Computed values

DFT-r2SCAN run on Sc6PtCd (space group F4132) finished: calculated bandgap = 0.00 eV